{"formula": "C on N's site near the interface of Al2O3 on GaN(0001)", "case": "4.1 Å into the GaN from interface 1, the Ga face, (0001), of GaN against Al2O3", "xc": "TASK", "remark": "one site in one model; one charge is only metastable; the same calculation in HSE06 missed its lab check", "+1/0 trap level above the GaN valence band edge [eV]": -0.24}